DFT results

FeCo3Ge (Cmcm) by HSE03 -> density of states within about 0.2 eV of the Fermi level 0.227 states/eV per atom, spin polarisation near the Fermi level 12.43 %, largest spin moment on one atom 3.199 μB
Ti2Ni (I4/mcm) by HSEsol -> density of states within about 0.2 eV of the Fermi level 0.809 states/eV per atom
Ca4IrO6 (R-3c), indium at the calcium position (8-fold site), sublattice concentration 1/16 by r2SCAN -> substitution energy 3.78 eV
Ag2CuIn4 (C2/m), (110) surface plane, t_film = 12.2 Å by HSE12s -> work function 4.04 eV
AlGa3N3P (Pm) by r2SCAN -> energy of mixing from Al4N3P and Ga4N3P in the Pm structure 27.21 meV/atom
Ta2W (I4/mmm) by r2SCAN+SOC -> energy of formation -0.07 eV per atom
Cu4In3GaO8 (P2/m), N substituting for O (site 3 of 4), 1 in 16 by PBEsol -> theoretical widest gap near the Fermi level 0.422 eV, theoretical gap between filled and empty levels 0.000 eV
CoAl3 (P-3m1), neutral missing aluminum atom (12-fold site), Al-rich limit, 36-atom supercell by r2SCAN -> defect formation energy 0.78 eV
BaLa3 (R-3m) by PET-OMAD-S (machine-learned potential) -> bulk modulus 18 GPa
Hf5NbAl2C4 (P3m1), neutral carbon interstitial, 36-atom simulation cell by PBEsol -> largest shift of a host atom 0.169 Å
Sc5As4Se (C2/m) by r2SCAN -> lattice constant a 6.696 Å, lattice constant b 19.36 Å, lattice constant c 3.870 Å
Zr3Co2Ga4 (P-6), neutral Co-on-Ga antisite (12-fold site), 27-atom cell, from the pure elements by PBEsol -> defect formation energy 1.33 eV